Computed values

[TASK] an O vacancy with added H near the interface of Al2O3 on GaN(0001), 4.8 Å into the amorphous Al2O3 from interface 1, the Ga face, (0001), of GaN against Al2O3 (remark: one site in one model; the passivant doesn't stay bonded at the defect; includes a wider rearrangement of the stack; the same calculation in HSE06 missed its lab check): ε(+3/+1) − E_VBM, GaN = 1.40 eV
[r2SCAN] N at the O site near the SiO2-on-GaN polar-face interfaces, 2.6 Å into amorphous SiO2 from interface 2 (N face, (000-1), of GaN), site bonded to 2 Si (remark: one site in one model; the same calculation in HSE06 missed its lab check): ε(+1/0) − E_VBM, GaN = 0.52 eV, ε(0/-1) − E_VBM, GaN = 1.60 eV
[HSE06] F on N's site with added H near the interface of Si3N4 on the polar faces of GaN, 6.1 Å into the GaN from interface 1, the Ga face, (0001), of GaN against Si3N4 (remark: one site in one model; this method missed its lab check): ε(+3/+1) − E_VBM, GaN = 1.68 eV